First-principles data

## CoFe2 (10-10) in P-3m1, 6.9 Å thick
PBEsol+DMFT results
largest persistent d-electron local moment in the paramagnet: 2.622 Bohr magnetons
instantaneous d-shell moment (maximum over sites): 2.812 Bohr magnetons

## Co2IrMo in P4/mmm, Ag dopant on an Ir site, substitution level 1/8
PBEsol+DMFT results
largest persistent d-electron local moment in the paramagnet: 0.308 Bohr magnetons
instantaneous d-shell moment (maximum over sites): 1.766 Bohr magnetons

## CaRuCoAs2 in I-4m2, (100) surface, 4.0 Å film
PBEsol+DMFT results
largest persistent d-electron local moment in the paramagnet: 0.609 Bohr magnetons
instantaneous d-shell moment (maximum over sites): 1.498 Bohr magnetons
quasiparticle mass renormalisation: 1.731

## InNi5P in P4/mmm
PBEsol+DMFT results
largest persistent d-electron local moment in the paramagnet: 0.048 Bohr magnetons
instantaneous d-shell moment (maximum over sites): 0.985 Bohr magnetons

## Pd4Pt4Fe in I4/mmm
PBEsol+DMFT results
largest persistent d-electron local moment in the paramagnet: 2.970 Bohr magnetons
instantaneous d-shell moment (maximum over sites): 3.099 Bohr magnetons

## Co4Ir3 in R3m, Ru dopant on a Co site (site 3 of 4), 25% Ru doping
PBEsol+DMFT results
largest persistent d-electron local moment in the paramagnet: 0.717 Bohr magnetons
instantaneous d-shell moment (maximum over sites): 1.631 Bohr magnetons

## NbVS5 in P21/m
PBEsol+DMFT results
largest persistent d-electron local moment in the paramagnet: 0.620 Bohr magnetons
instantaneous d-shell moment (maximum over sites): 1.880 Bohr magnetons

## Ba2CaRuO6 in Fm-3m
PBEsol+DMFT results
remark: not the ground state
largest persistent d-electron local moment in the paramagnet: 1.403 Bohr magnetons
instantaneous d-shell moment (maximum over sites): 2.088 Bohr magnetons
quasiparticle mass renormalisation: 2.179

## tetragonal silicon disulfide, Ni dopant on a Si site, substitution level 1/8
PBEsol+DMFT results
largest persistent d-electron local moment in the paramagnet: 0.486 Bohr magnetons
instantaneous d-shell moment (maximum over sites): 1.097 Bohr magnetons

## FeHfGe (001) in I4/mmm, 19.7 Å thick
PBEsol+DMFT results
largest persistent d-electron local moment in the paramagnet: 1.750 Bohr magnetons
instantaneous d-shell moment (maximum over sites): 2.322 Bohr magnetons

## V3WB8 in P6/mmm
PBEsol+DMFT results
largest persistent d-electron local moment in the paramagnet: 0.176 Bohr magnetons
instantaneous d-shell moment (maximum over sites): 1.783 Bohr magnetons
quasiparticle mass renormalisation: 1.192

## TiBr2I in Cmcm
PBEsol+DMFT results
largest persistent d-electron local moment in the paramagnet: 0.597 Bohr magnetons
instantaneous d-shell moment (maximum over sites): 1.480 Bohr magnetons
quasiparticle mass renormalisation: 1.624

## MoTlOI4 in P1, neutral I vacancy (site 2 of 2), 28-atom cell
PBEsol+DMFT results
remark: not the ground state
largest persistent d-electron local moment in the paramagnet: 1.770 Bohr magnetons
instantaneous d-shell moment (maximum over sites): 2.297 Bohr magnetons

## CoFe14Si in Cmmm, neutral Fe vacancy (site 1 of 6), 32-atom simulation cell
PBEsol+DMFT results
largest persistent d-electron local moment in the paramagnet: 2.043 Bohr magnetons
instantaneous d-shell moment (maximum over sites): 2.494 Bohr magnetons

## Co2Ni3 in I4/mmm
PBEsol+DMFT results
largest persistent d-electron local moment in the paramagnet: 1.104 Bohr magnetons
instantaneous d-shell moment (maximum over sites): 1.698 Bohr magnetons
quasiparticle mass renormalisation: 2.534

## Cr3Al4 in I4/mmm, (100) surface, 4.5 Å film
PBEsol+DMFT results
largest persistent d-electron local moment in the paramagnet: 4.249 Bohr magnetons
instantaneous d-shell moment (maximum over sites): 4.347 Bohr magnetons

## In5Co (100) in I4/mcm, 3.5 Å thick
PBEsol+DMFT results
largest persistent d-electron local moment in the paramagnet: 0.331 Bohr magnetons
instantaneous d-shell moment (maximum over sites): 1.419 Bohr magnetons
quasiparticle mass renormalisation: 1.200

## L21 Co2MnGe, Cr dopant on a Ge site, substitution level 1/8
PBEsol+DMFT results
largest persistent d-electron local moment in the paramagnet: 3.387 Bohr magnetons
instantaneous d-shell moment (maximum over sites): 3.566 Bohr magnetons

## NiFeZr2Hf2As2 in Pm
PBEsol+DMFT results
largest persistent d-electron local moment in the paramagnet: 0.318 Bohr magnetons
instantaneous d-shell moment (maximum over sites): 1.786 Bohr magnetons
quasiparticle mass renormalisation: 1.151

## Mn2CaBaO5 in P4/mmm, Y dopant on a Ca site, substitution level 1/4
PBEsol+DMFT results
remark: not the ground state
largest persistent d-electron local moment in the paramagnet: 3.954 Bohr magnetons
instantaneous d-shell moment (maximum over sites): 4.052 Bohr magnetons

## Al4Fe2Sc in I4/mmm, Zn dopant on an Al site, substitution level 1/16
PBEsol+DMFT results
largest persistent d-electron local moment in the paramagnet: 1.236 Bohr magnetons
instantaneous d-shell moment (maximum over sites): 2.058 Bohr magnetons

## MnNi2Zn in Fm-3m
PBEsol+DMFT results
largest persistent d-electron local moment in the paramagnet: 3.507 Bohr magnetons
instantaneous d-shell moment (maximum over sites): 3.655 Bohr magnetons

## B2 MnNi
PBEsol+DMFT results
largest persistent d-electron local moment in the paramagnet: 3.640 Bohr magnetons
instantaneous d-shell moment (maximum over sites): 3.771 Bohr magnetons

## Co8In in I4/mmm, (001) surface, 3.6 Å film
PBEsol+DMFT results
largest persistent d-electron local moment in the paramagnet: 1.241 Bohr magnetons
instantaneous d-shell moment (maximum over sites): 1.747 Bohr magnetons
quasiparticle mass renormalisation: 3.731

## Cu3Ni2Co2 in R-3m, Pt dopant on a Ni site, 25% Pt doping
PBEsol+DMFT results
largest persistent d-electron local moment in the paramagnet: 1.089 Bohr magnetons
instantaneous d-shell moment (maximum over sites): 1.690 Bohr magnetons

## ZnCo2Ge (110) in P4/mmm, 4.0 Å thick
PBEsol+DMFT results
largest persistent d-electron local moment in the paramagnet: 0.746 Bohr magnetons
instantaneous d-shell moment (maximum over sites): 1.514 Bohr magnetons
quasiparticle mass renormalisation: 2.494

## CoHgC4N4S4 in C2, neutral Co self-interstitial, 28-atom simulation cell
PBEsol+DMFT results
largest persistent d-electron local moment in the paramagnet: 2.758 Bohr magnetons
instantaneous d-shell moment (maximum over sites): 2.820 Bohr magnetons

## Zn3TiZr2, (101) film, ~12 Å thick ({310} of the parent cubic lattice), outermost Zn replaced by Mg
PBEsol+DMFT results
largest persistent d-electron local moment in the paramagnet: 0.519 Bohr magnetons
instantaneous d-shell moment (maximum over sites): 1.813 Bohr magnetons
quasiparticle mass renormalisation: 1.156

## InPd2O4 in C2/c, Ga dopant on an In site, substitution level 1/4
PBEsol+DMFT results
largest persistent d-electron local moment in the paramagnet: 0.069 Bohr magnetons
instantaneous d-shell moment (maximum over sites): 1.039 Bohr magnetons

## CuMoO4-III in P-1, Ru substituting for Mo, 1 in 4
PBEsol+DMFT results
remark: not the ground state
largest persistent d-electron local moment in the paramagnet: 1.313 Bohr magnetons
instantaneous d-shell moment (maximum over sites): 2.022 Bohr magnetons

## MAX-phase GaTi2C, Pt dopant on a Ti site, substitution level 1/16
PBEsol+DMFT results
largest persistent d-electron local moment in the paramagnet: 0.092 Bohr magnetons
instantaneous d-shell moment (maximum over sites): 1.556 Bohr magnetons

## Hf4TiVN4 in Cm
PBEsol+DMFT results
largest persistent d-electron local moment in the paramagnet: 0.410 Bohr magnetons
instantaneous d-shell moment (maximum over sites): 1.870 Bohr magnetons
quasiparticle mass renormalisation: 1.234